Simulation summary

Calculations on trigonal BaAl2Si2 in P-3m1 with DFT-LDA yield an E_form of -0.3 eV atom⁻¹.